1. ZnLiKO2(1 0 0) in C2/m, 9.3 Å slab: HISS calculated smallest direct gap 3.406 eV
2. BiY3O3 in P-1, P-for-O substitution (P_O) (site 3 of 3), substitution level 1/12: r2SCAN+rVV10 calculated gap between filled and empty levels 0.000 eV